DFT results

TiVC2 [P-6m2] by PET-OMAD-S (machine-learned potential) => ΔH_f -0.49 eV/atom